Simulation summary

Q: What does HSE06 hybrid DFT give for Ag(Zn)–Sn(Zn) in wurtzite zinc oxide (charge +2, spin 1/2, about C1 symmetry, nucleus: Ag with 4 O at 2.03 to 2.51 Å, part of the defect and with the most spin) (remark: transition-metal guests' couplings missed their lab check; the orbital term is left out, and may be large)?
A: The principal ¹⁰⁷Ag hyperfine value (smallest in size) is 40.8 MHz, the principal ¹⁰⁷Ag hyperfine value (middle in size) is 65.7 MHz, the principal ¹⁰⁷Ag hyperfine value (largest in size) is 136 MHz and the core-polarization part of the isotropic ¹⁰⁷Ag hyperfine coupling is 15.8 MHz.